Simulation summary

Compound; Case; Theory; Remark; Mean anion displacement relative to the cations [Å]; Effective charge per anion over the polarisation reversal path [e]
polar orthorhombic (Pca21) ZrO2 with Ga on 3.12% of the cation sites and Ta on 3.12% of the cation sites; stress-free, one quasi-random Zr30GaTaO64 cell, uniform polarization reversal through the tetragonal structure; r²SCAN+rVV10; -; 0.549; -1.97
polar o-phase of Hf0.5Zr0.5O2 (Pca2₁); (111) layer under equibiaxial strain of -3%, one Hf16Zr16O64 special quasi-random cell, domain-wall-free switching through Pbcm with oxygen displaced across the cation layers; r²SCAN+rVV10; -; 0.641; -2.03
Pca2₁ ZrO2 with 6.25% Al on cation sites, compensated by vacancies on 1.56% of O sites; (001) thin film, in-plane biaxial strain -3%, one Zr30Al2O63 quasirandom supercell, homogeneous ferroelectric switching with the path passing through the tetragonal polymorph; r²SCAN+rVV10; -; 0.518; -2.09
Y,Ta-codoped polar orthorhombic HfO2 (Pca2₁) with 12.5% Y and 12.5% Ta on the cation sites; fully relaxed, one Hf24Y4Ta4O64 SQS, uniform shift-across (SA) switching path through Pbcm, O passing through the cation planes; r²SCAN+rVV10; -; 0.699; -2.03
polar orthorhombic (Pca21) Hf0.5Zr0.5O2 with Si on 6.25% of the cation sites and uncompensated vacancies on 3.12% of the O sites; stress-free, one quasi-random Hf15Zr15Si2O62 cell, uniform polarization reversal with the polar and spacer layers swapping roles; r²SCAN+rVV10; the polar phase is strongly distorted; 0.398; -2.00
Pca2₁ HfO2 with 6.25% Pb on cation sites, compensated by vacancies on 3.12% of O sites; fully relaxed at zero stress, one Hf30Pb2O62 special quasirandom structure, uniform switching path that exchanges the polar and spacer layers; r²SCAN+rVV10; -; 0.528; -1.94
charge-compensated W-doped polar orthorhombic Hf0.5Zr0.5O2 (Pca2_1) with W on 6.25% and vacancies on 3.12% of the cation sites; fully relaxed, one Zr15Hf14W2O64 SQS, uniform shift-across (SA) switching path through Pbcm, O passing through the cation planes; r²SCAN+rVV10; -; 0.682; -2.05
Pca2₁ Hf0.5Zr0.5O2 with 6.25% Gd on cation sites, compensated by vacancies on 1.56% of O sites; (111)-oriented film at 0% epitaxial strain, biaxial, one Hf15Zr15Gd2O63 special quasirandom structure, uniform switching in which polar layers become spacers and vice versa; r²SCAN+rVV10; -; 0.533; -1.96
Be-substituted wurtzite Al0.67Sc0.33N, 12.5% on cation sites, with 4.17% of N sites vacant to compensate; 0 GPa, one Al26Sc16Be6N46 quasirandom supercell, spatially uniform +P to −P switching through P6_3/mmc; r²SCAN+rVV10; -; 0.933; -2.99
Pca2₁ ZrO2 with 3.12% Ca on cation sites, compensated by vacancies on 1.56% of O sites; (111) layer under equibiaxial strain of +3%, one Zr31CaO63 special quasi-random cell, domain-wall-free switching through Pbcm with oxygen displaced across the cation layers; r²SCAN+rVV10; -; 0.880; -2.01
polar orthorhombic (Pca2_1) ZrO2, Ga on 3.12% of cation sites, Sc on 3.12% of cation sites, compensating O vacancies on 1.56% of O sites; fully relaxed at zero stress, one Zr30GaScO63 special quasirandom structure, uniform switching path that exchanges the polar and spacer layers; r²SCAN+rVV10; -; 0.517; -1.97
GaN (wurtzite), Yb content 8.33% of cation sites; 0 GPa, one Ga44Yb4N48 quasirandom supercell, spatially uniform +P to −P switching through P6_3/mmc; r²SCAN+rVV10; -; 1.259; -2.98
Pca2₁ HfO2 with 6.25% Gd on cation sites, compensated by vacancies on 1.56% of O sites; fully relaxed, one Hf30Gd2O63 SQS, uniform shift-across (SA) switching path through Pbcm, O passing through the cation planes; r²SCAN+rVV10; -; 0.700; -2.04
polar orthorhombic (Pca21) HfO2 with La on 6.25% of the cation sites, Gd on 6.25% of the cation sites and compensating vacancies on 3.12% of the O sites; stress-free, one quasi-random Hf28La2Gd2O62 cell, uniform polarization reversal with the polar and spacer layers swapping roles; r²SCAN+rVV10; includes an atom's hop to another site; 0.496; -1.96
Sc,Ta-codoped polar orthorhombic ZrO2 (Pca2₁) with 6.25% Sc and 6.25% Ta on the cation sites; fully relaxed, one Zr28Sc2Ta2O64 SQS, uniform shift-across (SA) switching path through Pbcm, O passing through the cation planes; r²SCAN+rVV10; -; 0.696; -2.02
Ti-substituted Pca2₁ Hf0.5Zr0.5O2, 25% of cation sites; fully relaxed, one Hf12Zr12Ti8O64 SQS, uniform shift-across (SA) switching path through Pbcm, O passing through the cation planes; r²SCAN+rVV10; -; 0.720; -2.03